Simulation summary

Crystal & Space group & System & Method & Lowest zone-centre optic mode frequency (negative when imaginary) [cm^-1] \\
\hline
Au2Lu & #191 & +3.6% uniaxial strain along [0001] & vdW-DF-cx & 42.92 \\